Computed values

formula	case	theory	theoretical energy band gap [eV]
PtSeTe	sheet, +1% biaxial strain in its plane	PBE+SOC	0.0
vaterite CCaO3 (Ama2 model)	-	LDA	4.2